Simulation summary

ordered Hf0.5Ti0.5O2 (Pc), uniaxial strain ε = +3.6% along [010]
functional: DFT-PBE
remark: doubtful: the result may have an error that comes from the set-up or the analysis
longest distance from O to its first shell of neighbours: 2.202 Å

brookite (TiO2), -1.2% isotropic strain within the (001) plane
functional: DFT-PBEsol
longest distance from O to its first shell of neighbours: 2.053 Å
strain normal to the (001) plane: 1.207 %

NaLaTi2O6 (Pmm2), under an applied pressure of 10 GPa
functional: DFT (LDA)
longest distance from O to its first shell of neighbours: 1.983 Å
change in volume: -4.306 %

Ba3Ti2SnO9 (Cmmm), -1% isotropic strain within the (001) plane
functional: DFT-PBE
longest distance from O to its first shell of neighbours: 2.087 Å
strain normal to the (001) plane: 0.740 %

VO2(B), +1% isotropic strain within the (100) plane
functional: DFT-PBE
longest distance from O to its first shell of neighbours: 2.079 Å
strain normal to the (100) plane: -1.107 %

PVO4 (Cmmm), -2.4% biaxial strain in the (001) plane
functional: DFT-PBEsol
longest distance from O to its first shell of neighbours: 1.761 Å
strain normal to the (001) plane: 1.917 %

CdZn5O6 (Cm), -1.5% isotropic strain within the (010) plane
functional: DFT-PBE
longest distance from O to its first shell of neighbours: 2.191 Å
strain normal to the (010) plane: 1.720 %

Ta3VO10 (Pm), -1.5% isotropic strain within the (001) plane
functional: DFT-r2SCAN
longest distance from O to its first shell of neighbours: 2.214 Å
strain normal to the (001) plane: 1.234 %